DFT (LDA) run on tetragonal lanthanum niobate finished: heat of formation = -3.54 eV per atom